First-principles data

Calculations on the product complex of the gas-phase ligand exchange AlH(CH3)2 + SiF4 → AlH(CH3)F + SiF3CH3 (singlet) with ωB97X-D3(BJ) yield a separation of the silicon and carbon atoms between which the reaction forms a bond of 1.82 Å and a Mayer bond order of the new Si–C bond made by the reaction of 1.21.
Calculations on an intermediate of the gas-phase reaction CoCp(CO)2 + SiF(OSiH3)3 → CoF(CO)2 + Si(OSiH3)3(cyclo[CHCHCHCHCH]) (singlet, with both the old and the new bonds; second reactant: a molecular model of a fluoride; surface modeled: silica) with ωB97X-D3(BJ) yield a separation of the silicon and carbon atoms between which the reaction forms a bond of 1.92 Å and a Mayer bond order of the new Si–C bond made by the reaction of 0.90.
Calculations on the third transition state in the aqueous cleavage of the Si-C bond of SiF3-C6H5 (a cluster model of a low-k film, as made or after a plasma) by OH⁻ (3 further explicit waters, etchant at 1 mol/L, associative path; at this point: Si-C breaks and H transfer) with B3LYP-D4/C-PCM yield a Si–C distance to the leaving group of 2.219 Å and a magnitude of the unstable-mode frequency of 1354 cm^-1.
With ωB97X-D3(BJ), we obtain for the bimolecular gas-phase exchange SiHCl3 + Ga(CH3)3 → SiCl3CH3 + GaH(CH3)2 a distance between the newly bonded Si and C atoms in the first product of 1.84 Å, a first-product Mayer bond order for the newly created Si–C bond of 1.18, a Hirshfeld charge q(Si) in the first product of 0.36 e, a new Ga–H bond length in the second product of 1.58 Å, a Mayer bond index for the Ga-H bond formed in the second product of 0.94 and a Hirshfeld charge on Ga in the second product of 0.47 e.
Calculations on the transition state in the aqueous cleavage of the Si-C bond of Si(OH)3-CH3 (a cluster model of a low-k organosilicate) by water (1 further explicit water, in pure water, direct path with no adduct; at this point: Si-O forms, Si-C breaks and H transfer) with B3LYP-D4/C-PCM yield a Si–C distance to the leaving group of 2.227 Å, a magnitude of the unstable-mode frequency of 1496 cm^-1, an internuclear distance of the nascent Si–O bond of 1.760 Å and an attack angle relative to the bond to the leaving group of 78 °.
Calculations on the first transition state in the aqueous oxidation of the Si-C bond of Si(OH)2F-CH3 (a cluster model of a low-k organosilicate) by HO2⁻ (3 further explicit waters, etchant at 1 mol/L, multistep oxidation; at this point: Si-O forms) with B3LYP-D4/C-PCM yield a Si–C distance to the leaving group of 1.858 Å, a magnitude of the unstable-mode frequency of 125 cm^-1, an internuclear distance of the nascent Si–O bond of 2.348 Å and an attack angle relative to the bond to the leaving group of 82 °.
Calculations on a gas-phase ligand-exchange intermediate (reactants Pt(CH2CHCH2)2 + Si2H6, products PtH(CH2CHCH2) + CH2CHCH2SiH2SiH3) (singlet, Pt–C not yet broken, Pt–H already formed, no other reacting bond present) with ωB97X-D3(BJ) yield a separation of the silicon and carbon atoms between which the reaction forms a bond of 3.18 Å and a Mayer bond order of the new Si–C bond made by the reaction of 0.03.
Calculations on the intermediate in the aqueous cleavage of the Si-C bond of SiF3-C6H5 (a cluster model of a low-k film, as made or after a plasma) by water (3 further explicit waters, in pure water, associative path; at this point: adduct) with B3LYP-D4/C-PCM yield a Si–C distance to the leaving group of 1.855 Å, a silicon–oxygen distance in the new bond of 1.915 Å and an angle θ between the newly formed bond and the bond to the leaving group (LG) of 93 °.
With ωB97X-D3(BJ), we obtain for the post-reaction complex for the gas-phase silyl transfer Al(CH3)3 + Si2Cl6 → Al(SiCl3)(CH3)2 + SiCl3CH3 (spin-zero state) a separation of the silicon and carbon atoms between which the reaction forms a bond of 1.83 Å and a Mayer bond order of the new Si–C bond made by the reaction of 1.20.